DFT results

Within SevenNet-l3i5 (machine-learned potential), Ta7V [R-3m] is found to have a cell volume per atom of 17.8 Å^3/atom.
Within r2SCAN, monoclinic Y2TaNbN4O2 [No. 6] is found to have a cell volume per atom of 13.0 Å^3/atom.
Within PET-OMat-S (machine-learned potential), cubic Cs2CrBr6 [No. 225] is found to have a cell volume per atom of 36.6 Å^3/atom.
Within LDA, WAlSe4 [C2/m] is found to have a cell volume per atom of 20.2 Å^3/atom.